When MgGeSi$_{2}$N$_{4}$ (I$\bar{4}$) is calculated with PET-OMat-S (machine-learned potential), the lowest Γ-point phonon frequency excluding acoustic modes (imaginary reported as negative) is 95.78 cm-1. When a 2D sheet of ZrMo$_{2}$O$_{8}$ is calculated with LAK, the ionization potential is 9.2 eV. We ran PBE on InGa$_{2}$Al$_{3}$N$_{6}$ (P3m1) (-1.6% biaxial strain in the (10-10) plane) and found that its V/N is 12 Å^3/atom. We ran PBE on AgInSn (F$\bar{4}$3m) and found that its ρ$_{calc}$ is 7.015 g/cm³, its average nearest-neighbour interatomic distance is 2.972 angstrom, its unit cell dimension a is 6.863 angstrom and its average Ag-site bond length (4 nearest neighbors) is 2.972 angstrom. We ran PBE on Ru$_{2}$IrCuAl$_{2}$ (P4/mmm) (remark: doubtful) and found that its ħω_p,c is 4.089 eV. When Ag$_{6}$SbAsO$_{8}$ (P23) is calculated with LDA (remark: doubtful: it includes the strain energy of another functional's geometry), the ΔE$_{f}$ is -0.7 eV/atom. We ran r²SCAN on CsTaSe3 (P63mc) and found that its computed bandgap is 0.3 eV. When SnPbHf$_{2}$O$_{6}$ (Amm2) (+1% biaxial strain in the (010) plane) is calculated with GLLB-SC, the m$_{e}$* is 0.40 m_0. When a 2D sheet of TaTe$_{2}$ is calculated with r²SCAN, the work function is 5.0 eV. We ran revPBE on HfTi$_{3}$C$_{4}$ (C2/m) and found that its D(E) averaged from about 0.2 eV below to about 0.2 eV above E$_{F}$ is 0.146 states/eV per atom. When Ge$_{9}$Si$_{5}$ (R3m) (-0.8% biaxial strain in the (0001) plane) is calculated with Tersoff (force field), the E(ε) − E(0) is 1.725 meV per atom and the half-trace of the in-plane stress tensor (compression negative) is -1.613 GPa. When Fe$_{3}$Ni$_{2}$ (Fmmm) is calculated with rSCAN, the D(E) averaged from about 0.2 eV below to about 0.2 eV above E$_{F}$ is 0.736 states/eV per atom, the DOS spin polarization near E$_{F}$ is -63.70 % and the maximum local spin moment is 2.756 μ_B. Experimentally, Fe0.6Ni0.4 (alloy, Fm-3m) has an ordered moment of 2.44 μB (polycrystal, for Fe, 298 K, disordered, neutron scattering). When Sc$_{2}$InAlN$_{4}$ (P2/m) (-1.5% biaxial strain in the (001) plane) is calculated with LDA (remark: without LO-TO splitting), the highest optical phonon frequency at Γ is 715 cm-1. When BaCaTi2O6 (Imm2) (+2% biaxial strain in the (001) plane, other dimensions held) is calculated with PBEsol, the average nearest-neighbour interatomic distance is 2.020 angstrom, the minimum first-shell coordination distance d$_{min}$ of O is 1.857 angstrom and the distance from O to its farthest first-shell neighbor is 2.017 angstrom. When W$_{3}$Mo$_{5}$N$_{8}$ (P$\bar{3}$m1) (at 3 GPa) is calculated with CHGNet 0.3.0 (machine-learned potential), the V/N is 10 Å^3/atom. When a sheet of SnS2 (+0.75% biaxial strain in its plane) is calculated with PBEsol, the average nearest-neighbour interatomic distance is 2.577 angstrom, the thickness d from the bottommost to the topmost atom is 2.930 angstrom, the minimum first-shell coordination distance d$_{min}$ of Sn is 2.577 angstrom and the distance from Sn to its farthest first-shell neighbor is 2.577 angstrom.